DFT results

Calculations on SiMe3(NMe2) adsorbed on Ru(0001), with a quarter layer of O in hcp hollows (2×2) (coverage 0.99 per nm², intact) with rev-vdW-DF2 yield a shortest bond from adsorbate H to surface Ru of 1.91 Å.